3C-SiC (F-43m), O on C's site next to a vacancy of C, 3C polytype, charge +1, spin 1/2, about Cs symmetry, nucleus: Si with 4 C at 1.88 to 1.91 Å, 3.06 Å from the atom with the most spin, mean of 2 alike / PBEsol on HSE06 geometries / local spin population from Voronoi analysis: 0.009 electrons